With rev-vdW-DF2, we obtain for a two-dimensional (2D) nanosheet of Sn₂AsBr (Pmn2₁, No. 31) (thickness of 2 layers) a mean distance to the nearest neighbour of 2.766 Å, a height between the outermost atoms of 20.70 Å and a mean spacing of the layers of 11.49 Å. Calculations on a Sb₄S₃Te₃(010) slab (C2/m, No. 12) (8.1 Å slab) with r²SCAN yield an ionization energy of 5.0 eV.